Computed values

Calculations on trigonal LaY<sub>2</sub>Te<sub>3</sub> (P-3m1, #164) with r2SCAN+rVV10 yield a formation energy of -1.6 eV/atom.
With r2SCAN+rVV10, we obtain for triclinic (O<sub>2</sub>)Pd<sub>2</sub>(HF)<sub>2</sub>(HF<sub>2</sub>)F<sub>8</sub> (P-1, #2) a formation energy of -1.3 eV/atom.
Calculations on trigonal Rb<sub>3</sub>CrV<sub>2</sub>O<sub>8</sub> (P-3m1, #164) with r2SCAN+U yield a formation energy of -2.4 eV/atom.
Calculations on cubic Fr<sub>2</sub>AgBiF<sub>6</sub> (Fm-3m, #225) with r2SCAN meta-GGA yield a formation energy of -2.5 eV/atom.
With r2SCAN meta-GGA, we obtain for tetragonal BiSc<sub>8</sub>S<sub>4</sub> (I4/m, #87) a formation energy of -1.3 eV/atom.
Calculations on monoclinic Y<sub>4</sub>Bi<sub>2</sub>PTe (P2/m, #10) with r2SCAN+rVV10 yield a formation energy of -1.4 eV/atom.
Calculations on tetragonal Ra<sub>2</sub>NbVO<sub>6</sub> (I4/mmm, #139) with r2SCAN+U yield a formation energy of -3.0 eV/atom.
With r2SCAN meta-GGA, we obtain for monoclinic Mg<sub>17</sub>PdAl<sub>11</sub> (Cm, #8) a formation energy of -0.1 eV/atom.
Calculations on tetragonal BaMgIn<sub>3</sub> (I-4m2, #119) with r2SCAN meta-GGA yield a formation energy of -0.5 eV/atom.
With r2SCAN+rVV10, we obtain for triclinic C<sub>6</sub>H<sub>4</sub>Cl<sub>5</sub>NSTe<sub>2</sub> (P-1, #2) a formation energy of -0.2 eV/atom.
With r2SCAN meta-GGA, we obtain for CrPd9Al2 (P4/mmm) a formation energy of -0.5 eV/atom.
Calculations on orthorhombic Ba<sub>3</sub>ZrAs<sub>3</sub> (Cmce, #64) with r2SCAN+rVV10 yield a formation energy of -1.3 eV/atom.
Calculations on monoclinic CrP<sub>2</sub>S<sub>7</sub> (C2, #5) with r2SCAN+rVV10 yield a formation energy of -0.4 eV/atom.
Calculations on tetragonal BaAl<sub>2</sub>S<sub>4</sub> (P4/nbm, #125) with r2SCAN+rVV10 yield a formation energy of -1.7 eV/atom.
With r2SCAN meta-GGA, we obtain for monoclinic Ba<sub>8</sub>La<sub>4</sub>Cu<sub>12</sub>O<sub>27</sub> (C2/m, #12) a formation energy of -2.0 eV/atom.
With r2SCAN+rVV10, we obtain for K2TlUTe4 (P2/m) a formation energy of -0.9 eV/atom.
With r2SCAN meta-GGA, we obtain for monoclinic AuRh<sub>2</sub>Te<sub>4</sub> (C2/m, #12) a formation energy of -0.3 eV/atom.
Calculations on C12H18N2S4 (P21/c) with r2SCAN+rVV10 yield a formation energy of 0.0 eV/atom.
Calculations on cubic Li<sub>6</sub>MgH<sub>8</sub> (Fm-3m, #225) with r2SCAN meta-GGA yield a formation energy of -0.4 eV/atom.
Calculations on Ti2Ni5Pt (Pbam) with r2SCAN meta-GGA yield a formation energy of -0.6 eV/atom.
With r2SCAN meta-GGA, we obtain for orthorhombic SrRhSn<sub>2</sub> (Cmcm, #63) a formation energy of -0.7 eV/atom.
Calculations on rhombohedral CaCo<sub>2</sub>Si (R-3m, #166) with r2SCAN meta-GGA yield a formation energy of -0.3 eV/atom.
Calculations on orthorhombic Hf<sub>4</sub>PdN<sub>2</sub> (Cmcm, #63) with r2SCAN meta-GGA yield a formation energy of -1.3 eV/atom.
Calculations on rhombohedral Rb<sub>3</sub>La<sub>3</sub>PaSe<sub>8</sub> (R-3m, #166) with r2SCAN+rVV10 yield a formation energy of -2.0 eV/atom.